Within r2SCAN+rVV10, cubic Cs3AlF6 (Fm-3m) is found to have a magnetization M of 0.00 μB/atom. Within r²SCAN, Y2TeSe (R3m) (remark: the magnetic order is undecided) is found to have a magnetization M of 0.00 μB/atom.